Computed values

- O_i near the SiO2/GaN interface, both polar faces of GaN, 6.2 Å into the amorphous SiO2 from interface 1, the Ga face, (0001), of GaN against SiO2, bonded to 1 O + 1 Si at charge +1, bonded to 1 Ga + 1 Si at charge -2: HISS (remark: one site in one model; shallow levels aren't counted; its depth differs with its charge) stable defect charge at EF − EV = 0, with EV that of GaN 1 e, stable defect charge state at EF = EC of GaN -2 e